Computed values

| formula | space group | theory | photon-energy span of the hyperbolic band [eV] | C* | CIELAB L* | CIE a* | b* component in CIE L*a*b* color space | minimum plasma energy over polarizations [eV] |
|---|---|---|---|---|---|---|---|---|
| Li3Sn | P63/mmc | r²SCAN | 0.00 | 14 | 60 | 8 | -11 | 3.55 |
| Ca$_{2}$Ru$_{2}$Si | #71 | r²SCAN | 0.00 | 4 | 75 | 2 | 4 | 1.57 |
| CaPt$_{2}$B | #180 | r²SCAN | 0.00 | 5 | 78 | 0.00 | 5 | 2.59 |
| LiMg$_{2}$In$_{2}$ | #65 | r²SCAN | 0.00 | 2 | 89 | -1 | -2 | 6.62 |